Simulation summary

zinc-blende GaSb [F-43m], interstitial H, charge -1; GGA-PBEsol (remark: from a small supercell, whose images affect the defect strongly); distance between H and its nearest Ga neighbour 1.66 angstrom; d(H–Ga) for the 2nd–4th nearest Ga atoms 2.68 angstrom; shortest H–Sb distance around H (×3) 3.02 angstrom; 4th to 6th shortest H–Sb interatomic distance 3.18 angstrom